## B2 RuGa (space group Pm-3m), pressurized to 1.5 GPa
r²SCAN results
computed energy band gap: 0.00 eV